First-principles data

gaseous PtF, name: platinum monofluoride; B2GP-PLYP-D3(BJ)//ωB97X-D3(BJ) (remark: not checked against measurements); vertical electron affinity (VEA) 2.38 eV; adiabatic electron affinity 2.38 eV
gaseous WCl5(NEtMe), name: pentachloro(ethylmethylamido)tungsten; ωB97M-V//ωB97X-D3(BJ) (remark: not checked against measurements; far from the other functionals); vertical electron affinity (VEA) 3.68 eV; adiabatic electron affinity 3.91 eV; VDE (anion) 4.07 eV
gaseous NHCl, name: chlorohydridonitrogen; CCSD(T)//ωB97X-D3(BJ) (remark: not checked against measurements); vertical electron affinity (VEA) 1.04 eV; adiabatic electron affinity 1.25 eV; VDE (anion) 1.38 eV
gaseous CFBr2I, name: dibromofluoroiodomethane; B2GP-PLYP-D3(BJ)//ωB97X-D3(BJ) (remark: not checked against measurements); vertical electron affinity (VEA) 0.74 eV; adiabatic electron affinity 1.69 eV; VDE (anion) 2.65 eV